GaMe3 adsorbed on diamond(100)-(2×1), with one H on each dimer atom, molecular adsorption, coverage 0.99 nm⁻² by ωB97M-V//r2SCAN+rVV10 (remark: not checked against measurements) => ΔE<sub>ads</sub> (negative means binding) -0.52 eV
an isolated pair of neutral Co and Ta atoms, lowest electronic state found by scalar-relativistic r2SCAN => gap from the lowest to the next electron configuration found with the atoms 0.9 Å apart 0.59 eV, gap from the lowest to the next electron configuration found with the atoms 1 Å apart 0.43 eV, gap from the lowest to the next electron configuration found with the atoms 1.1 Å apart 0.18 eV, gap from the lowest to the next electron configuration found with the atoms 1.3 Å apart 0.15 eV, gap from the lowest to the next electron configuration found with the atoms 1.4 Å apart 0.16 eV, gap from the lowest to the next electron configuration found with the atoms 1.5 Å apart 0.17 eV